Computed values

Within PBEsol, the Zr2PdAl (110) surface in P4/mmm, #123 (8.5 Å film) is found to have an E_surf of 1.76 J m-2. Within r2SCAN, an Al_Si center in TiSiO4 in F-43m, #216 (1 in 4) is found to have a theoretical maximum bandgap in the neighbourhood of the Fermi energy of 4.562 eV and a theoretical E_LUMO − E_HOMO of 0.000 eV. Within PBEsol, Mg2YAg in Imm2, #44 is found to have a density of electronic states g(E) within roughly 0.4 eV on either side of the Fermi level of 0.582 states/eV per atom, a shear modulus (VRH average) of 26.75 GPa, a Hill Young's modulus EH of 69.29 GPa, a polycrystalline Poisson's ratio ν (Hill average) of 0.295, a longitudinal acoustic velocity (polycrystalline average) of 4.417 km/s and a transverse acoustic velocity vT in polycrystalline form of 2.381 km/s. Within PBEsol, the (110) surface of Li4IrO5 in I4/m (9.4 Å film) is found to have a workfunction of 4.59 eV. Within r2SCAN, the LaAu2In2 (100) surface in I4/mmm, #139 (8.7 Å film) is found to have a theoretical bandgap of 0.00 eV. Within HSE06, GaNbO4 in I4_1md, #109 is found to have a theoretical maximum bandgap in the neighbourhood of the Fermi energy of 3.519 eV and a theoretical E_LUMO − E_HOMO of 3.519 eV. the HfNb2Mo8 (001) surface in C2/m, #12 (13.7 Å film) was studied in HSE06 (remark: doubtful: it includes the strain energy of another functional's geometry), where its E_surf equals 3.31 J m-2. Co2P2O7 in C2/m was studied in r2SCAN, where its formation enthalpy equals -1.98 eV/atom. Measurements on undoped Mg2SiO4 (forsterite, olivine, Pnma) find a band gap of 8.8 eV (approximate). Within r2SCAN+rVV10, a Pt_Si center in γ-Mg2SiO4 (1 in 8) is found to have a theoretical maximum bandgap in the neighbourhood of the Fermi energy of 2.957 eV and a theoretical E_LUMO − E_HOMO of 0.000 eV. Within r2SCAN+SOC, the Ti4C3Bi (11-20) surface in R-3m, #166 (6.3 Å film) is found to have a workfunction of 3.60 eV. The (100) surface of Pd8AuIn2 in C2/m (13.4 Å film) was studied in r2SCAN, where its mean NN distance equals 2.719 Å, its slab thickness between the outermost nuclei equals 12.47 Å and its shortest interatomic distance equals 2.676 Å. Within vdW-DF2, the (11-20) surface of Nb2CSi in P63/mmc (8.0 Å film) is found to have a workfunction of 4.34 eV.